Calculated properties

NiCo₂Si₆ (Immm, no. 71) by MACE-MPA-0 (machine-learned potential) => atomic volume 13.1 Å³ per atom
chalcopyrite InCuS₂(110), 3.9 Å film by WC => E_surf 0.49 J m-2
ZrGeO4, (001) film, about 11 Å thick, with Se for the outermost O by HSE06@PBE => electron affinity (EA) 4.01 eV
VCrBr5Cl, sheet by HSE06 => largest local spin magnetic moment μ_spin 3.071 μB
hexagonal ZnSe(112̄0), 6.0 Å film by PBEsol => E_surf 0.39 J m-2 [experimental value: ZnSe (F-43m): surface energy 0.6 J/m² ((110) face, fracture energy, fracture experiments)]
LaBiScAlO6 (R3) by PBEsol => formation enthalpy -2.89 eV per atom
alpha-CoNaO₂, Va_Co⁰ defect, 28-atom cell, from the pure elements by PBEsol => E_f 2.70 eV
GeSiO4 (P-421m), (100) surface, 8.6 Å film by LDA => ionization potential 8.70 eV
ordered Sr₀.₂₅Ca₀.₇₅Mg₂ (P3m1, no. 156), Na_Ca defect (next to 1 Ca, 12 Mg and 3 Sr), 1 in 9 by PBE => cell length a 6.322 Å, unit-cell edge length c 10.06 Å, average distance from the dopant site to its 16 nearest neighbors 3.737 Å, volume change per atom -0.135 %
Cu₉NiPt₂ (P4/mmm, no. 123), Mn_Cu defect (site 1 of 4), 11.1% Mn by PBEsol => density of states within about 0.4 eV of the Fermi energy 0.421 states/eV per atom, near-E_F spin polarization 2.49 %, net spin magnetic moment per cell 4.123 μB, largest local spin magnetic moment μ_spin 3.340 μB
Mo₂W(001) (Cmcm, no. 63), 8.9 Å film by PBEsol => density of states within about 0.2 eV of the Fermi energy 0.904 states/eV per atom
ordered W₀.₇₅Mo₀.₂₅S₂ (P6̄m2, no. 187), Mo_W⁰ defect (site 1 of 2), 48-atom cell, from the pure elements by PBE+D3(BJ) => E_f -0.20 eV